Computed values

Calculations on one impact of a neutral 25 eV N atom on p(2×2)-reconstructed clean Si(100) with buckled dimers (incidence along the surface normal, lateral distance 1.79 Å to an Si at the top and 0.84 Å to an Si 1.4 Å below the top, slab temperature 0 K, at peak projectile force) with r2SCAN (remark: not checked against measurements; one trajectory, not a mean) yield a potential energy U, with U = 0 for the slab at rest and the projectile infinitely far away of 6.65 eV. With RPBE on r2SCAN geometries, we obtain for one impact of a neutral 50 eV Ar atom on fluorinated monoclinic HfO₂(1̄11) with 18.3 × 10¹⁴ F atoms/cm² (incident along the normal, on a line that passes 1.88 Å from F 1.8 Å above the top and 1.18 Å from F 1.2 Å above the top, slab at 0 K, at the moment of the greatest force on the projectile) (remark: not checked against measurements; one trajectory, not a mean) a potential energy U, with U = 0 for the slab at rest and the projectile infinitely far away of 19.83 eV. With RPBE on r2SCAN geometries, we obtain for one impact of a neutral 5 eV Cl atom on bare (0001) surface of β-Si₃N₄ in a reconstructed form (incident along the normal, aimed at a point 0.1 Å from the highest Si atom, on a line that passes 0.10 Å from Si 0.6 Å below the top and 1.66 Å from N at the top, slab at 0 K, at the moment of the greatest force on the projectile) (remark: not checked against measurements; one trajectory, not a mean) a potential energy U, with U = 0 for the slab at rest and the projectile infinitely far away of 3.39 eV. With RPBE on r2SCAN geometries, we obtain for one impact of a neutral 25 eV Ar atom on initially bare W(110), after adding 14.2 F per nm² (incident along the normal, on a line that passes 1.68 Å from F 1.6 Å above the top and 1.37 Å from F 1.3 Å above the top, slab at 0 K, at the moment of the greatest force on the projectile) (remark: not checked against measurements; one trajectory, not a mean) a potential energy U, with U = 0 for the slab at rest and the projectile infinitely far away of 16.10 eV. Calculations on one impact of a neutral 25 eV Ar atom on GaN(0001) at an Cl coverage of 3/4 relative to the outermost Ga atoms (θi = 0°, aimed at a spot 0.1 Å from the highest-lying Ga atom, trajectory line 1.78 Å from Cl lying 1.8 Å above the top and 1.85 Å from Cl lying 1.8 Å above the top, T = 0 K, evaluated at the force maximum on the projectile) with PBEsol on r2SCAN geometries (remark: not checked against measurements; one trajectory, not a mean) yield a potential energy U, with U = 0 for the slab at rest and the projectile infinitely far away of 10.12 eV. Calculations on one impact of a neutral 50 eV Ar atom on bare α-quartz SiO2(0001), closed by siloxane bridges (incident along the normal, on a line that passes 1.66 Å from O at the top and 1.59 Å from O 0.2 Å below the top, slab at 0 K, at the moment of the greatest force on the projectile) with r2SCAN (remark: not checked against measurements; one trajectory, not a mean) yield a potential energy U, with U = 0 for the slab at rest and the projectile infinitely far away of 20.54 eV. With r2SCAN+rVV10 on r2SCAN geometries, we obtain for one impact of a neutral 25 eV Ar atom on free monolayer of h-BN (incident along the normal, aimed at a point 0.1 Å from the middle of the widest gap between the top atoms, on a line that passes 1.35 Å from N at the top and 1.38 Å from B at the top, slab at 0 K, at the moment of the greatest force on the projectile) (remark: not checked against measurements; one trajectory, not a mean) a potential energy U, with U = 0 for the slab at rest and the projectile infinitely far away of 12.93 eV. With PBEsol on r2SCAN geometries, we obtain for one impact of a neutral 15 eV Ar atom on a-Al₂O₃ with F (reconstructed) (normal incidence, aimed at a point 0.1 Å from the middle of the widest gap between the top atoms, trajectory passing 0.39 Å from Al 1.4 Å below the top and 1.55 Å from O 0.9 Å below the top, slab at 0 K, at peak force on the projectile) (remark: not checked against measurements; one trajectory, not a mean; a learned potential made the glass) a potential energy U, with U = 0 for the slab at rest and the projectile infinitely far away of 8.79 eV. Calculations on one impact of a neutral 25 eV Ne atom on one-layer-thick 2D MoS₂ (normal incidence, impact line 1.44 Å from one top S atom and 1.89 Å from another top S atom, slab at 0 K, at peak force on the projectile) with RPBE on r2SCAN geometries (remark: not checked against measurements; one trajectory, not a mean) yield a potential energy U, with U = 0 for the slab at rest and the projectile infinitely far away of 7.94 eV. Calculations on one impact of a neutral 15 eV Ar atom on clean MgO(100) (incident along the normal, aimed at a point 0.1 Å from the middle of the widest gap between the top atoms, on a line that passes 1.40 Å from O at the top and 1.45 Å from Mg at the top, slab at 0 K, at the moment of the greatest force on the projectile) with PBEsol on r2SCAN geometries (remark: not checked against measurements; one trajectory, not a mean) yield a potential energy U, with U = 0 for the slab at rest and the projectile infinitely far away of 7.69 eV. With r2SCAN+rVV10 on r2SCAN geometries, we obtain for one impact of a neutral 15 eV Ar atom on clean TiN(100) (θi = 0°, aim point 0.1 Å off the centre of the largest gap between the top atoms, impact parameters 1.40 Å and 1.58 Å to two N atoms at the top, T = 0 K, at the instant of maximum force on the projectile) (remark: not checked against measurements; one trajectory, not a mean) a potential energy U, with U = 0 for the slab at rest and the projectile infinitely far away of 9.18 eV. Calculations on one impact of a neutral 5 eV O atom on clean Ru(0001) (incidence along the surface normal, lateral distance 0.77 Å to an Ru at the top and 1.30 Å to an Ru 2.0 Å below the top, slab temperature 0 K, at peak projectile force) with r2SCAN (remark: not checked against measurements; one trajectory, not a mean) yield a potential energy U, with U = 0 for the slab at rest and the projectile infinitely far away of 2.25 eV. With RPBE on r2SCAN geometries, we obtain for one impact of a neutral 25 eV Cl atom on clean Cu(111) (incident perpendicular to a 0 K slab, targeted 0.1 Å from the uppermost Cu atom, undeflected path passing 0.10 Å from a top Cu atom and 1.36 Å from one 2.1 Å below the top, at the instant of peak force on the projectile) (remark: not checked against measurements; one trajectory, not a mean) a potential energy U, with U = 0 for the slab at rest and the projectile infinitely far away of 16.79 eV. With RPBE on r2SCAN geometries, we obtain for one impact of a neutral 25 eV Ar atom on AlN(0001), with NH2 on three in four of the top Al atoms and NH3 on the rest (incident along the normal, aimed at a point 0.1 Å from the highest Al atom, on a line that passes 0.75 Å from H 0.6 Å above the top and 0.90 Å from H 0.5 Å above the top, slab at 0 K, at the moment of the greatest force on the projectile) (remark: not checked against measurements; one trajectory, not a mean) a potential energy U, with U = 0 for the slab at rest and the projectile infinitely far away of 8.81 eV.